Computed values

Crystal; Space group; System; Functional; Remark; Result
PtAl2 (platinum dialuminide); Fm-3m, No. 225; Ag atom occupying a Pt lattice site; DFT-r2SCAN; not checked against measurements; Ag impurity formation energy, referenced to bulk Ag and bulk Pt 2.79 eV
breaking of the Sn-O bond in a cluster model of SnO2, Sn(OH)3-OSn(OH)3, on reaction with F⁻ in the aqueous phase; -; 6 extra explicit H2O, [etchant] = 1 M, incoming ligand coordinates to the metal first; ωB97M-V/C-PCM//B3LYP-D4; "this method missed its lab check; rough, as its top isn't a saddle; the metal has fewer neighbors than in many solids, so may react far more easily than its film; the metal may hold too few waters; ωB97M-V's barriers on metals are below measured ones; forms with a further bridge, which can be much lower, were left out"; "overall free-energy barrier ΔG‡ (25 °C, largest climb from the reactants or any earlier minimum) 49.9 kJ/mol; decadic logarithm of the Eyring–Polanyi rate per bond in s⁻¹ at 25 °C with etchant at 1 mol dm⁻³ 4.1"
interstitial O2 molecule in amorphous In-Ga-Zn oxide (In:Ga:Zn = 3:1:2); -; -; HISS; "a learned potential made the glass; not checked against measurements, and a related check on crystals missed"; SD of ε(0/-1) over sites next to voids 0.53 eV
the reaction AlH(CH3)2* → Al(CH3)2* + H* on Al-terminated Ni2Al3(10-11); -; -; r2SCAN+rVV10//rev-vdW-DF2; the same calculation in rev-vdW-DF2 missed its lab check; "forward activation barrier from the adsorbed reactant 0.51 eV; ETS relative to the gas-phase reactant -1.43 eV"